Formula & Space group & Method & n (λ = 589 nm, E at 23° to c) & n(589 nm) at 37° from the a axis & Refractive index along the b axis at 589 nm \\
\hline
C6H13O3P & P21/m & r²SCAN+rVV10 shifted to the HSE06 gap & 1.58 & 1.60 & 1.60 \\